DFT results

[r²SCAN+rVV10] CaF2(111) slab, top Ca atom (originally bonded to 7 F) carrying 1 Cl (the surface has 1 F fewer), 1.52 nm² slab cell: atomic charge of Ca from Bader analysis = 1.68 e, outward displacement Δz of the calcium atom = 0.01 Å, d_min(Ca–surface) = 2.31 Å, residual coordination number of the Ca atom to the surface = 6